ScAl4C4 (space group P-3m1) / r²SCAN / magnetic moment 0.00 μB per atom
Nb₃O₁₅TeTl₁₁ (space group R3) / HSE06 / magnetic moment 0.00 μB per atom
Cs₄MgTe₈Zn₅ (space group I222) / r²SCAN / magnetic moment 0.00 μB per atom
La3TiN4F (space group I4/mcm) / r²SCAN / magnetic moment 0.00 μB per atom